When the N_O–Si_Y complex in cubic Y2O3 in Ia-3, No. 206 (charge -1, spin 1/2, on the Y site with 6 O at a mean 2.28 Å, about C1 symmetry, nucleus: Y with 6 O at 2.19 to 2.62 Å, with the most spin) is calculated with r2SCAN on HSE06 geometries (remark: hardly checked against measurements for such a metal; this charge is never the stable one; the orbital term is left out, and may be large; the isotropic part lacks core polarization), the isotropic part of the ⁸⁹Y hyperfine tensor is -79.6 MHz and the anisotropic ⁸⁹Y hyperfine parameter b (A∥ = a + 2b) is -4.55 MHz.